Calculated properties

[DFT-r2SCAN] Σ3 (110) twist grain boundary in bcc Mo, uniaxially strained along the GB normal at 0 K with no lateral relaxation, 39-site bicrystal, minimum width 2.7 Å, GB spacing 15 Å (remark: not checked against measurements): change in the ideal tensile strength from the perfect crystal's (that being pulled the same way in its smallest cell) = -10.5 %